According to DFT (r2SCAN), a Zn atom (bonded to 4 O at 1.96 to 2.07 Å) in amorphous InGaZnO4 (defect-free, quenched sample 6) (remark: such values missed their lab check; a learned potential made the glass) has a C_Q (e²qQ/h) of ⁶⁷Zn of -14.9 MHz and a quadrupolar asymmetry parameter η_Q of 0.27.